DFT results

When K3Ho3NpS8 in R-3m is calculated with r²SCAN+rVV10 shifted to the HSE06 gap, the real part of the refractive index at 589 nm with the electric field perpendicular to c is 2.22 and the index of refraction along c at a wavelength of 589 nm is 2.05.

We ran r²SCAN+rVV10 shifted to the HSE06 gap on PdPbCl₄ in No. 119 and found that its real part of the refractive index at 589 nm with the electric field perpendicular to c is 2.21 and its index of refraction along c at a wavelength of 589 nm is 1.97.

When CaWON2 in Pmc21 is calculated with r²SCAN shifted to the HSE06 gap, the na(589 nm) is 3.27, the index of refraction along b at a wavelength of 589 nm is 2.67 and the index of refraction along c at a wavelength of 589 nm is 2.72.

When KSbPo₂ in No. 15 is calculated with r²SCAN shifted to the HSE06 gap + SOC, the index of refraction at 589 nm for light polarized 16° from the c-axis is 3.33, the index of refraction along b at a wavelength of 589 nm is 2.83 and the n (λ = 589 nm, E at 14° to a) is 3.49.

When MgKH₂F in No. 123 is calculated with r²SCAN shifted to the HSE06 gap, the real part of the refractive index at 589 nm with the electric field perpendicular to c is 1.68 and the index of refraction along c at a wavelength of 589 nm is 1.59.

We ran r²SCAN shifted to the HSE06 gap on Cd₂Na₂TeO₆ in No. 12 and found that its refractive index at 589 nm nearly normal to the ab plane is 1.79, its index of refraction along b at a wavelength of 589 nm is 1.88 and its n (λ = 589 nm, E at 4° to a) is 1.88.

When LuLa₂SbO₇ in No. 74 is calculated with r²SCAN shifted to the HSE06 gap, the na(589 nm) is 1.98, the index of refraction along b at a wavelength of 589 nm is 1.99 and the index of refraction along c at a wavelength of 589 nm is 1.99.

When ZnSrOS in No. 29 is calculated with r²SCAN shifted to the HSE06 gap, the na(589 nm) is 2.05, the index of refraction along b at a wavelength of 589 nm is 2.11 and the index of refraction along c at a wavelength of 589 nm is 2.07.

We ran r²SCAN+U+rVV10 shifted to the HSE06 gap on FeHF₄ in No. 15 and found that its index of refraction along b at a wavelength of 589 nm is 1.53, its index of refraction at 589 nm for light polarized 57° from the c-axis is 1.54 and its n (λ = 589 nm, E at 25° to a) is 1.61.

When AuKI₆ in No. 2 is calculated with r²SCAN+rVV10 shifted to the HSE06 gap, the index of refraction at 589 nm for light polarized 16° from the c-axis is 2.91, the n (λ = 589 nm, E at 44° to a) is 3.74 and the n(589 nm) at 39° from the b axis is 3.75.

We ran r²SCAN+rVV10 shifted to the HSE06 gap on C₅H₁₂ClNO in No. 14 and found that its n (λ = 589 nm, E at 11° to a) is 1.62, its index of refraction at 589 nm for light polarized 18° from the c-axis is 1.64 and its index of refraction along b at a wavelength of 589 nm is 1.65.

When C₁₂H₈Br₂GeN₂ in No. 15 is calculated with r²SCAN+rVV10 shifted to the HSE06 gap, the n (λ = 589 nm, E at 28° to a) is 2.05, the index of refraction along b at a wavelength of 589 nm is 2.17 and the index of refraction at 589 nm for light polarized 28° from the c-axis is 2.41.

We ran r²SCAN+rVV10 shifted to the HSE06 gap on TiS₂I₂ in No. 12 and found that its index of refraction at 589 nm for light polarized 44° from the c-axis is 2.60, its index of refraction along b at a wavelength of 589 nm is 2.75 and its n (λ = 589 nm, E at 24° to a) is 2.97.

When AuAgBa₄O₆ in No. 63 is calculated with r²SCAN shifted to the HSE06 gap, the na(589 nm) is 2.33, the index of refraction along b at a wavelength of 589 nm is 2.36 and the index of refraction along c at a wavelength of 589 nm is 2.28.

We ran r²SCAN shifted to the HSE06 gap on LuSeF in No. 62 and found that its na(589 nm) is 2.43, its index of refraction along b at a wavelength of 589 nm is 2.20 and its index of refraction along c at a wavelength of 589 nm is 2.25.

When Rh₂Sr₃O₆ in No. 167 is calculated with r²SCAN shifted to the HSE06 gap, the real part of the refractive index at 589 nm with the electric field perpendicular to c is 2.23 and the index of refraction along c at a wavelength of 589 nm is 2.72.